Computed values

| Crystal | System | Method | Remark | Result |
|---|---|---|---|---|
| initially bare monoclinic HfO2(-111), then modified (O replaced by 2 F: 0.8 per nm²) | recoil ejection of F from the surface, kick along the outward normal to the F atom, which has 3 F-Hf bonds to the surface and is outermost, 1.31 nm² cell at 0 K | PBEsol on r2SCAN geometries | not checked against measurements | vertical dissociation energy for removing a neutral fluorine atom at fixed geometry 7.23 eV |
| initially bare amorphous InGaZnO4, then modified (added HF: 7.7 per nm²) | recoil ejection of InF from the surface, kick along the outward normal to the group InF as a whole, which has 3 In-O and 2 In-F bonds to the surface and whose In lies 1.80 Å below the highest atom, 1.16 nm² cell at 0 K | RPBE on r2SCAN geometries | not checked against measurements; a learned potential made the glass | neutral InF removal energy at frozen geometry 7.12 eV |
| H/Si(110) at 1 ML on top Si sites, with an excess of 1.6 H per nm² | recoil ejection of H from the surface, topmost H, bonded to 1 surface Si atom, initial velocity along the outward normal, 1.25 nm² supercell, T = 0 K | PBEsol on r2SCAN geometries | the same calculation in r2SCAN missed its lab check on differences between elements' cohesive energies | vertical dissociation energy for removing a neutral hydrogen atom at fixed geometry 3.65 eV |